Computed values

| Crystal | System | Functional | Remark | Maximum ALD window temperature in a 50–400 °C scan [°C] |
|---|---|---|---|---|
| thermal ALD of Ru on Ru(10-15) from Ru(EtCp)2, then O2 | doses: 10 Pa for 2 s then 100 Pa for 10 s, with 5 s purges | a mean-field microkinetic model on r²SCAN+rVV10//rev-vdW-DF2 (worse than guessing on published processes) | this model missed its lab check; every site acts as a step edge in the model; the precursor already loosens a ligand as it lands; the model has no sink for the precursor's carbon, so any that stays limits growth; no sign that the precursor is stable; saturation is unsure, as dense layers rebuild the surface | 400 |
| thermal atomic layer deposition of rhodium on Rh(111) by sequential exposure to Rh(EtCp)(CO)2, O2 and CH3OH | doses: 10 Pa for 2 s then 100 Pa for 10 s then 100 Pa for 10 s, with 5 s purges | a mean-field microkinetic model on r²SCAN+rVV10//rev-vdW-DF2 (worse than guessing on published processes) | this model missed its lab check; the model has no sink for the precursor's carbon, so any that stays limits growth; no sign that the precursor is stable; the slab's lower magnetic state isn't used | 400 |
| thermal atomic layer deposition of iridium on Ir(111) from Ir(MeCp)(chd) with H2O as the co-reactant | doses: 10 Pa for 2 s then 100 Pa for 10 s, with 5 s purges, chd: 1,3-cyclohexadiene | a mean-field microkinetic model on optB88-vdW//rev-vdW-DF2 (worse than guessing on published processes) | this model missed its lab check; the model has no sink for the precursor's carbon, so any that stays limits growth; no sign that the precursor is stable | 400 |